Task: estimate the DFT (r2SCAN) result for Fe3Se4 (C2/m).
Answer: net magnetization 0.00 μB/atom
Measurements on it find a saturation moment per atom of 0.0986 μB (ordered NiAs type).